When the reaction Hf(MeCp)2Me(OMe) → C14H19HfO* + H* (by C-H scission; Hf(MeCp)2Me(OMe) = methoxo(methyl)bis(methylcyclopentadienyl)hafnium) at a full inhibitor layer of (dimethylamino)trimethylsilane (bound by SiMe3(NMe2) → SiC5H14N* + ½ H2; 1.9 per nm²) on bare Ru(0001) surface (1.57 nm² cell) is calculated with r2SCAN+rVV10 (remark: not checked against measurements; the inhibitors move aside, over an unknown barrier), the reaction energy (from the separated reactants to the adsorbed products) is -0.42 eV.